Simulation summary

- Br1 Ca4 I1 P2 in P2/m: PBEsol+SOC (remark: doubtful) mean electron mass 0.43 m_e
- Mg1 S1 Se2 Zn2 in Cmc2$_1$: r²SCAN+SOC mean electron mass 0.18 m_e
- La3LuN2Se2F2 in Cm: PBEsol mean electron mass 0.58 m_e
- Al2 C2 Sr1 in P-3m1: PBEsol mean electron mass 0.34 m_e
- Be1 Na1 P1 in P-6m2: r2SCAN mean electron mass 0.40 m_e
- B1 Ga3 N2 P2 in P-4m2: BEEF-vdW (remark: doubtful: the gap is so narrow that the bands may be inverted) mean electron mass 0.12 m_e
- Ag4 Br2 Cl1 I1 in I-4: WC mean electron mass 0.18 m_e
- Fe1 K1 La2 O6 in R-3: r²SCAN+rVV10 mean electron mass 1.96 m_e
- Cu2AgC3N3S3 in Cm: r2SCAN mean electron mass 0.62 m_e
- Ge1 Pt1 Zr1 in F-43m: TM mean electron mass 1.05 m_e
- Br2 Cd1 Cl1 Rb1 in P2$_1$/m: r2SCAN mean electron mass 0.41 m_e
- Br2 Hf1 S2 in P-1: rVV10 (remark: doubtful) mean electron mass 2.52 m_e